Calculated properties

When cubic Mg2Ge is calculated with DFT-HSE06, the cell volume per atom is 22 Å3/atom.